Simulation summary

formula; system; functional; remark; depth of the thermodynamic transition level ε(+2/0) below the CBM, using the most stable site for each charge [eV]
oxygen vacancy in amorphous InGaZnO4 (cooling rate 3 K/ps); mean of the samples; r²SCAN; "a learned potential made the glass; not checked against measurements; the RPA puts such levels lower in energy; some of its traps are shallow in r2SCAN, and may ionise in a larger cell"; -0.40